DFT-r2SCAN predicts that beta-HfMo2O8 in C2/c has a bulk modulus of 107 GPa.
DFT-r2SCAN gives Ge3Te4 in R-3m a bulk modulus of 29 GPa.
DFT-r2SCAN predicts that Co2ZnSi in P4/mmm has a bulk modulus of 197 GPa.
r2SCAN+rVV10 gives Mn2B3 in Cmcm a bulk modulus of 230 GPa.
r2SCAN+rVV10 predicts that Mg2RhAg in P4/mmm has a bulk modulus of 95 GPa.
DFT-r2SCAN predicts that CaTaRh2 in P4/mmm has a bulk modulus of 122 GPa.
DFT-r2SCAN predicts that Lu7Y8CuO16(O2)8 in P1 has a bulk modulus of 149 GPa.
r2SCAN+rVV10 predicts that Mg5Hf3 in P-6m2 has a bulk modulus of 61 GPa.